[r²SCAN] AlVO4 (F-43m), Ru_{V}, 1 out of 4: ⟨dNN⟩ (dopant site, 4-fold coordination) = 1.817 Å, relative change in mean atomic volume = -8.569 %
[r²SCAN] MnAu14Ge (Amm2), neutral Vac_{Au} (site 4 of 7), 32 atoms per supercell (remark: doubtful): total spin magnetic moment of the cell = 8.588 μB
[r²SCAN] RbGaH (C2/m): V/N = 24.0 A^3/atom
[HSE06] BaAuIn3 (I4mm), (100) slab, d_slab = 7.1 Å: electron work function = 3.56 eV
[HSE06] LaRh6Sn4 (P-6m2): average DOS within approximately ±0.4 eV of the Fermi level = 0.328 states/eV per atom
[HSE12] PbCd4Te5 (Imm2): calculated band-gap energy = 2.02 eV
[LDA] Pt (I4/mmm): average DOS within approximately ±0.2 eV of the Fermi level = 1.129 states/eV per atom, average Fermi velocity = 6.550 10⁵ m/s
[PET-OMat-S (machine-learned potential)] SnPt3S4Se4 (P3m1), neutral Vac_{Sn}, 48-atom simulation cell, with respect to the elemental phases (remark: doubtful: it includes the strain energy of another functional's geometry): energy of formation = 4.58 eV
[MACE-MPA-0 (machine-learned potential)] Cu2InMnSe4 (I-42m), Co_{Mn}, 1 out of 4: energy of substitution = 0.95 eV
[PBEsol] MgCd4BeS3Te3 (Cm): absorption edge at α = 10 μm⁻¹ = 2.695 eV, reflectance at 589 nm = 25.72 %, n(589 nm) = 3.040, extinction coefficient at 589 nm = 0.220, n(193 nm) = 1.725, extinction coefficient at 193 nm = 2.178
[mBEEF] PuNiGa (P31m) (remark: not the ground state): average DOS within approximately ±0.4 eV of the Fermi level = 2.114 states/eV per atom, spin polarization near the Fermi level = 74.57 %, max. atomic spin moment ms = 5.296 μB
[r2SCAN-L] Zr2GaN (R3m): average DOS within approximately ±0.4 eV of the Fermi level = 0.389 states/eV per atom
[r2SCAN+D4] Sb3Te2 (R-3m): average DOS within approximately ±0.4 eV of the Fermi level = 0.481 states/eV per atom
[r2SCAN+rVV10] Y4SiAsS2 (P2/m) (remark: doubtful): average DOS within approximately ±0.4 eV of the Fermi level = 0.213 states/eV per atom
[HSE06] TaWN2 (Cmc21), (110) slab, d_slab = 4.1 Å: average DOS within approximately ±0.2 eV of the Fermi level = 0.343 states/eV per atom
[HSE06] NaSr2LaS4 (P2/m), neutral Sr vacancy (site 2 of 2), 32-atom cell, from the pure elements (remark: doubtful: it includes the strain energy of another functional's geometry): energy of formation = 7.90 eV
[rev-vdW-DF2] ScBN2 (C2/m), (001) surface, 14.6 Å film (remark: doubtful: it includes the strain energy of another functional's geometry): E_surf = 0.82 J/m2
[r²SCAN] Cu17In2 (R-3m), Li_{Cu} (14-fold site), 1 out of 34: average DOS within approximately ±0.4 eV of the Fermi level = 0.329 states/eV per atom
[HSE06] Nb3Ir (Pm-3n), Mn_{Ir}, 1 out of 8: average DOS within approximately ±0.4 eV of the Fermi level = 0.425 states/eV per atom
[HSE06] W2TiMoTe8 (P-6m2), neutral O_{i}, 36 atoms per supercell: average DOS within approximately ±0.4 eV of the Fermi level = 0.156 states/eV per atom
[rVV10] Be2H3BO5 (P1): average electron effective mass = 0.53 m0
[SevenNet-l3i5 (machine-learned potential)] Zr2Ti3NbN6 (Pmm2), neutral Ti_{Zr} (site 2 of 2), 48-atom simulation cell, with respect to the elemental phases: energy of formation = -0.27 eV
[HSE06] Mg5LaY2 (I4/mmm), neutral La_{Y}, 40 atoms per supercell: average DOS within approximately ±0.4 eV of the Fermi level = 0.593 states/eV per atom
[LDA] Ag2ZnSnS3Te (P1), As_{Te}, 1 out of 4 (remark: doubtful: the moment doesn't fit the electron count, so bands are partly filled on this k-mesh): total spin magnetic moment of the cell = 0.662 μB, max. atomic spin moment ms = 0.283 μB
[HSE06] Sc2RuAl3 (P63/mmc), (10-10) slab, d_slab = 4.6 Å: electron work function = 3.54 eV
[r2SCAN+SOC] Zr2NbMoS8 (Imm2), neutral S vacancy (site 1 of 4), 24-atom cell, from the pure elements (remark: doubtful: it includes the strain energy of another functional's geometry): energy of formation = 2.75 eV
[r2SCAN+rVV10] CaMnIrGe2 (I-4m2), (100) surface, 6.0 Å film: E_surf = 1.59 J/m2
[HSE06] RuCoCu2 (P4/mmm), (110) surface, 3.5 Å film: electron work function = 4.73 eV
[HSE06] PtCu4, (001)-oriented film, about 7 Å thick, with iron in place of the outermost copper: average DOS within approximately ±0.2 eV of the Fermi level = 0.280 states/eV per atom, spin polarization near the Fermi level = -6.96 %, max. atomic spin moment ms = 3.420 μB
[PBEsol] SrAuAs (P63/mmc), (11-20) slab, d_slab = 8.9 Å: IP = 3.76 eV
[MACE-MPA-0 (machine-learned potential)] CaIr2SiGe (P4/nmm): V/N = 17.6 A^3/atom
[PBEsol] Pt3In8Ga (Pm-3m), (111) slab, d_slab = 7.4 Å: E_surf = 0.76 J/m2